| crystal | space group | theory | C_abs/V of a small sphere in water (400–700 nm) [μm²/μm³] | C_abs/V of a small sphere in water (700–1350 nm) [μm²/μm³] |
|---|---|---|---|---|
| CaAg3Sn3 | R-3 | r2SCAN | 13 | 3.8 |
| Ga7Pd5La | Imm2 | r2SCAN | 18 | 4.5 |
| Al3Pd4Zr | R-3m | r2SCAN | 23 | 5.4 |
| PdTi2Ge2 | C2/m | r2SCAN | 15 | 5.2 |
| ReTaSi | P-62m | r2SCAN | 7.7 | 5.4 |
| AuAg4Li4 | I4/mmm | r2SCAN | 40 | 2.1 |
| AgRuSc2 | Fm-3m | r2SCAN | 19 | 5.4 |
| CuMoHf2 | Fm-3m | r2SCAN | 17 | 4.1 |
| Al4ZnAg | C2/m | r2SCAN | 5.6 | 1.7 |
| lautite (CuAsS) | Pnma | r2SCAN | 8.5 | 3.2 |
| PtTm2 | Pnma | r2SCAN | 21 | 7.8 |
| La2Zn3 | Fdd2 | r2SCAN | 20 | 4.0 |